| Formula | Case | Theory | Remark | Mean ICOHP per H–As bond, added H with 1 As neighbours [eV] | Average H–As ICOBI of added H atoms coordinated to 1 As |
|---|---|---|---|---|---|
| surface formed by adsorbing HF on bare GaAs(110) at an areal density of 6.7 nm⁻² | cell area 1.35 nm² | r2SCAN+rVV10 | from a provisional projection | -6.21 | 0.93 |